Simulation summary

At the r2SCAN+rVV10 level, a LiNbFeSn(110) slab in F-43m (slab thickness = 4.3 Å) shows an E_vac − E_F of 3.56 eV.
At the MS-B86bl level, a Pd2PtGe2(010) slab in Cmc21 (slab thickness = 13.6 Å) shows an E_vac − E_F of 4.42 eV.
According to PBEsol, the (10-10) surface of BaPt3 in R-3m (5.2 Å film) has an E_vac − E_F of 3.54 eV.
According to HISS+SOC, a LaIrAl2(11-20) slab in R3m (slab thickness = 10.9 Å) has an E_vac − E_F of 3.85 eV.
At the mBEEF level, a Ti2MoAu(110) slab in P4/mmm (slab thickness = 9.1 Å) shows an E_vac − E_F of 4.39 eV.
At the HSE06 level, a La2Pt3PdSn2(11-20) slab in P3m1 (slab thickness = 11.5 Å) shows an E_vac − E_F of 3.71 eV.
According to PBEsol, a MgIrCoAl(110) slab in F-43m (slab thickness = 12.6 Å) has an E_vac − E_F of 4.41 eV.
According to r²SCAN, a Ni2AgSn(100) slab in Ama2 (slab thickness = 6.6 Å) has an E_vac − E_F of 4.57 eV.
According to PBEsol, a (110) film of Nb8Mo (about 14 Å thick) has an E_vac − E_F of 4.60 eV.
At the r2SCAN+SOC level, a HfPd2Cu(100) slab in I4/mmm (slab thickness = 9.8 Å) shows an E_vac − E_F of 4.25 eV.
According to r²SCAN, N on the S site (next to 2 Nb and 1 Ta) in a sheet of HfTaNb2S8 (1 out of 24) (remark: doubtful) has an E_vac − E_F of 5.48 eV.
At the vdW-DF-C09 level, the (010) surface of Ti3Ir2CuGaAl2 in Amm2 (6.2 Å film) shows an E_vac − E_F of 4.22 eV.
According to PBEsol, a Hf6Fe5Co(001) slab in Immm (slab thickness = 13.2 Å) has an E_vac − E_F of 4.34 eV.
At the MS0 level, a Ti3MoIr(001) slab in Cmcm (slab thickness = 4.4 Å) shows an E_vac − E_F of 4.32 eV.
At the PBEsol level, a Ti5Zn4Al(110) slab in P4/mmm (slab thickness = 4.0 Å) shows an E_vac − E_F of 3.95 eV.
According to r²SCAN, a NbVSb4(010) slab in Cm (slab thickness = 5.4 Å) has an E_vac − E_F of 4.40 eV.